DFT results

## TiN(111), with a full layer of F in the places of the next N, reaction F* + Hf(NEtMe)4 → NEtMe* + HfF(NEtMe)3 (Hf(NEtMe)4 = tetrakis(ethylmethylamido)hafnium), 0.93 nm² cell, gas at 10 Pa
transition-state theory on optB88-vdW//r2SCAN+rVV10 results
remark: r2SCAN+rVV10 missed its lab check on sticking probabilities; a higher saddle may lie on the way; a structure isn't fully relaxed; crowded by its periodic images
log10 of the net rate per site in s⁻¹, ignoring competing reactions (150 °C): -16.1
log10 of the net rate per site in s⁻¹, ignoring competing reactions (250 °C): -14.1
log10 of the net rate per site in s⁻¹, ignoring competing reactions (350 °C): -12.8
log10 of the net rate per site in s⁻¹, ignoring competing reactions (450 °C): -11.8

## amorphous SiO2 with 4.1 OH per nm², reaction [C6H5O3P]H* + Ru(EtCp)2 → [C6H5O3P]Ru(EtCp)* + EtCpH (Ru(EtCp)2 = bis(ethylcyclopentadienyl)ruthenium) at a full inhibitor layer of phenylphosphonic acid (bound by PhPO3H2 + OH* → PC6H6O3* + H2O; 3.4 per nm²), less one molecule per cell,, 1.45 nm² cell, gas at 10 Pa
transition-state theory on r2SCAN+rVV10 results
remark: not checked against measurements; an unconfirmed saddle; one patch of a glass that a learned potential made; the separated products may be too high; the slab has a lower form; with estimated vibrations
log10 of the net rate per site in s⁻¹, ignoring competing reactions (150 °C): -25.0
log10 of the net rate per site in s⁻¹, ignoring competing reactions (250 °C): -20.8
log10 of the net rate per site in s⁻¹, ignoring competing reactions (350 °C): -18.0

## a-HfO2 (6.7 OH/nm²), reaction C7H18NO3Si* + H* → C7H19NO3Si at a full inhibitor layer of (3-aminopropyl)triethoxysilane (bound by APTES + H* → SiC7H18NO2* + C2H6O; 1.7 per nm²), 1.19 nm² cell
transition-state theory on ωB97M-V//r2SCAN+rVV10 results
remark: r2SCAN+rVV10 missed its lab check on layers' densities and losses; one patch of a glass that a learned potential made; the loss may only thin the layer; the reference surface relaxed to a lower form
log10 of the net rate per site in s⁻¹, ignoring competing reactions (150 °C): -27.8
log10 of the net rate per site in s⁻¹, ignoring competing reactions (250 °C): -18.1
log10 of the net rate per site in s⁻¹, ignoring competing reactions (350 °C): -11.6
log10 of the net rate per site in s⁻¹, ignoring competing reactions (450 °C): -6.9

## bare W(110) surface, reaction AlEt3 → AlEt2* + Et* (AlEt3 = triethylaluminium) at a full inhibitor layer of butanethiol (bound by BuSH → C4H9S* + ½ H2; 6.1 per nm²), 1.48 nm² cell, gas at 10 Pa
transition-state theory on r2SCAN+rVV10 results
remark: not checked against measurements; from a constrained structure, not a true saddle; the final products' energy is unknown; with estimated vibrations
log10 of the net rate per site in s⁻¹, ignoring competing reactions (150 °C): -52.1
log10 of the net rate per site in s⁻¹, ignoring competing reactions (250 °C): -42.8
log10 of the net rate per site in s⁻¹, ignoring competing reactions (350 °C): -36.4

## bare Cu(111) surface, reaction [C4H10O3P]* + Ru(tmm)(CO)3 → [C4H10O3P]Ru(tmm)(CO)2* + CO (Ru(tmm)(CO)3 = tricarbonyl(trimethylenemethane)ruthenium) at a full inhibitor layer of butylphosphonic acid (bound by BuPO3H2 → PC4H10O3* + ½ H2; 5.4 per nm²), 1.48 nm² cell, gas at 10 Pa
transition-state theory on optB88-vdW//r2SCAN+rVV10 results
remark: not checked against measurements; from a constrained structure, not a true saddle; the final products' energy is unknown; with estimated vibrations
log10 of the net rate per site in s⁻¹, ignoring competing reactions (150 °C): -61.1
log10 of the net rate per site in s⁻¹, ignoring competing reactions (250 °C): -49.7
log10 of the net rate per site in s⁻¹, ignoring competing reactions (350 °C): -41.8

## bare Mo(110) surface, reaction MoO2Cl2 → MoOCl2* + O* at a full inhibitor layer of hexanethiol (bound by HexSH → C6H13S* + ½ H2; 5.9 per nm²), less one molecule per cell,, 1.54 nm² cell, gas at 10 Pa
transition-state theory on optB88-vdW//r2SCAN+rVV10 results
remark: not checked against measurements; from a constrained structure, not a true saddle; the adsorbed precursor is ionized, so this holds only at about one per cell; the inhibitors move aside, over an unknown barrier; the reference layer relaxed to a lower form; the top may be a constrained point on the way into the layer; with estimated vibrations
log10 of the net rate per site in s⁻¹, ignoring competing reactions (250 °C): 1.7
log10 of the net rate per site in s⁻¹, ignoring competing reactions (400 °C): 1.2
log10 of the net rate per site in s⁻¹, ignoring competing reactions (550 °C): 0.9

## bare Ru(0001) surface, reaction HfCl4 → HfCl3* + Cl* at a full inhibitor layer of butylphosphonic acid (bound by BuPO3H2 → PC4H10O3* + ½ H2; 5.7 per nm²), less one molecule per cell,, 1.57 nm² cell, gas at 10 Pa
transition-state theory on optB88-vdW//r2SCAN+rVV10 results
remark: not checked against measurements; from a constrained structure, not a true saddle; the inhibitors move aside, over an unknown barrier; the reference layer relaxed to a lower form; the top may be a constrained point on the way into the layer; with estimated vibrations
log10 of the net rate per site in s⁻¹, ignoring competing reactions (250 °C): -14.7
log10 of the net rate per site in s⁻¹, ignoring competing reactions (350 °C): -12.4